First-principles data

| formula | symmetry | functional | result |
|---|---|---|---|
| ZrGa | I4_1/amd | r2SCAN meta-GGA | degree of current spin polarization (negative when minority-spin dominated) 0.0 %; min. plasma freq. over all directions 2.17 eV; ħω_p (largest principal component) 3.67 eV; resistivity–MFP product 19.7 10⁻¹⁶ Ω m²; ρλ along the best axis 15.4 10⁻¹⁶ Ω m²; resistivity–mean free path product along the least favorable axis 44.2 10⁻¹⁶ Ω m² |
| ScPtAl | Pnma | r2SCAN meta-GGA | degree of current spin polarization (negative when minority-spin dominated) 0.0 %; min. plasma freq. over all directions 2.84 eV; ħω_p (largest principal component) 4.21 eV; resistivity–MFP product 17.8 10⁻¹⁶ Ω m²; ρλ along the best axis 14.9 10⁻¹⁶ Ω m²; resistivity–mean free path product along the least favorable axis 29.3 10⁻¹⁶ Ω m² |
| Ti8In4BN3 | P-3m1 | r2SCAN+rVV10 | degree of current spin polarization (negative when minority-spin dominated) 0.0 %; v_F (rms) 2.70 10⁵ m/s; min. plasma freq. over all directions 2.10 eV; resistivity–MFP product 20.2 10⁻¹⁶ Ω m²; ρλ along the best axis 16.0 10⁻¹⁶ Ω m²; resistivity–mean free path product along the least favorable axis 42.1 10⁻¹⁶ Ω m² |
| YZnSn | P6_3/mmc | r2SCAN meta-GGA | degree of current spin polarization (negative when minority-spin dominated) 0.0 %; min. plasma freq. over all directions 1.71 eV; ħω_p (largest principal component) 2.43 eV; resistivity–MFP product 55.9 10⁻¹⁶ Ω m²; ρλ along the best axis 47.9 10⁻¹⁶ Ω m²; resistivity–mean free path product along the least favorable axis 83.7 10⁻¹⁶ Ω m² |
| CsTl7 | R-3m | r2SCAN meta-GGA | degree of current spin polarization (negative when minority-spin dominated) 0.0 %; min. plasma freq. over all directions 0.93 eV; ħω_p (largest principal component) 4.05 eV; resistivity–MFP product 27.4 10⁻¹⁶ Ω m²; ρλ along the best axis 19.0 10⁻¹⁶ Ω m²; resistivity–mean free path product along the least favorable axis 242.3 10⁻¹⁶ Ω m² |
| Li6ZnSi3 | P-6m2 | r2SCAN+rVV10 | degree of current spin polarization (negative when minority-spin dominated) 0.0 %; v_F (rms) 8.16 10⁵ m/s; min. plasma freq. over all directions 1.01 eV; resistivity–MFP product 36.7 10⁻¹⁶ Ω m²; ρλ along the best axis 25.2 10⁻¹⁶ Ω m²; resistivity–mean free path product along the least favorable axis 408.0 10⁻¹⁶ Ω m² |
| Lu2IrGeTe | R3m | r2SCAN meta-GGA | degree of current spin polarization (negative when minority-spin dominated) 0.0 %; min. plasma freq. over all directions 0.92 eV; ħω_p (largest principal component) 3.99 eV; resistivity–MFP product 21.9 10⁻¹⁶ Ω m²; ρλ along the best axis 15.3 10⁻¹⁶ Ω m²; resistivity–mean free path product along the least favorable axis 150.0 10⁻¹⁶ Ω m² |
| NiCuBe2 | Fm-3m | r2SCAN meta-GGA | degree of current spin polarization (negative when minority-spin dominated) 0.0 %; min. plasma freq. over all directions 8.55 eV; ħω_p (largest principal component) 8.55 eV; average product of resistivity and electron mean free path (ρ × λ) 5.8 10⁻¹⁶ Ω m²; ρλ along the best axis 5.8 10⁻¹⁶ Ω m²; resistivity–mean free path product along the least favorable axis 5.8 10⁻¹⁶ Ω m² |
| NbNi2Si2 | I4/mmm | DFT (PBE) | degree of current spin polarization (negative when minority-spin dominated) 0.0 % |
| TaIr2B2 | Cc | r2SCAN meta-GGA | degree of current spin polarization (negative when minority-spin dominated) 0.0 %; min. plasma freq. over all directions 1.91 eV; ħω_p (largest principal component) 3.03 eV; resistivity–MFP product 23.5 10⁻¹⁶ Ω m²; ρλ along the best axis 18.8 10⁻¹⁶ Ω m²; resistivity–mean free path product along the least favorable axis 42.1 10⁻¹⁶ Ω m² |
| Ca7Zn4Ga4 | P-43m | r2SCAN+rVV10 | degree of current spin polarization (negative when minority-spin dominated) 0.0 %; v_F (rms) 2.10 10⁵ m/s; min. plasma freq. over all directions 0.90 eV; resistivity–MFP product 134.7 10⁻¹⁶ Ω m²; ρλ along the best axis 134.7 10⁻¹⁶ Ω m²; resistivity–mean free path product along the least favorable axis 134.7 10⁻¹⁶ Ω m² |